First-principles data

According to DFT-PBE, orthorhombic titanium tungsten oxide TiWO5 (space group Pmm2, No. 25) (remark: doubtful: it includes the strain energy of another functional's geometry) has a formation enthalpy of -2.40 eV/atom.
At the DFT-PBE level, monoclinic titanium vanadium niobium oxide TiV2NbO8 (space group C2/m, No. 12) ((010) biaxial strain, ε = +1.6%) shows a density of states N(E) averaged over approximately E_F ± 0.4 eV of 0.465 states/eV per atom, a spin polarisation of the electronic states near the Fermi level of 90.02 %, a maximum local spin moment of 1.353 μ_B, an E_strained − E_unstrained of 5.449 meV/atom and an avg. in-plane stress (+ = tension) of 5.337 GPa.
According to DFT-PBE, hexagonal Ta-Fe-In compound TaFe6In6 (space group P6/mmm, No. 191) has a total magnetic moment per atom of 1.02 μ_B/atom.
According to revPBE+U, cubic LaB6 (lanthanum hexaboride) (space group Pm-3m, No. 221) (at the lattice parameters of EuB6) has a density of states N(E) averaged over approximately E_F ± 0.2 eV of 0.141 states/eV per atom.
At the DFT (LDA) level, an ultrathin sheet of HfSSe (isotropic in-plane strain of -1%) shows an E_strained − E_unstrained of 2.938 meV/atom and an avg. in-plane σ_2D (tension > 0) of -1.017 N/m.
According to DFT-PBEsol, monoclinic ordered InSb0.4As0.6 (space group C2, No. 5) has a formation enthalpy of -0.14 eV/atom.
According to PET-MAD-S 1.6 (machine-learned potential), monoclinic Pt3Se4Te2 (space group C2/m, No. 12) (at 1 GPa) has a mean atomic volume of 23.0 A^3/atom.
According to DFT (LDA), B2 CoTi (space group Pm-3m) has a density of states N(E) averaged over approximately E_F ± 0.2 eV of 1.405 states/eV per atom, a mean Fermi velocity ⟨v_F⟩ of 3.139 10⁵ m/s and a maximum local spin moment of 0.001 μ_B.
At the DFT-PBEsol level, tetragonal barium zirconium palladium oxide Ba2Zr2Pd3O8 (space group I4/mmm, No. 139) shows a formation enthalpy of -1.66 eV/atom.
At the DFT-PBEsol level, orthorhombic tungsten molybdenum nitride WMo2N3 (space group Cmc21, No. 36) ((001) biaxial strain, ε = -0.75%) shows a mean atomic volume of 9.8 A^3/atom.
According to WC, A7 antimony (-0.5% [11-20] uniaxial strain) has a calculated E_gap of 0.00 eV. Experimentally, unstrained Sb (amorphous) has a band gap of 0.1 eV.
According to PET-OMAD-S (machine-learned potential), monoclinic platinum sulfide Pt5S4 (space group P21/c, No. 14) has a bulk modulus B of 165 GPa.